When KSbS2 (space group C2/c) is calculated with r²SCAN+rVV10, the average electron effective mass is 0.61 m0.